Simulation summary

In-Ga-O in the amorphous phase (In:Ga at. ratio 1:1), O atom (bonded to 3 In and 1 Ga at 1.85 to 2.42 Å), defect-free, melt-quenched sample 5 by r2SCAN with semicore states (remark: such values missed their lab check; a learned potential made the glass) -> oxygen-17 quadrupolar coupling C_Q -2.18 MHz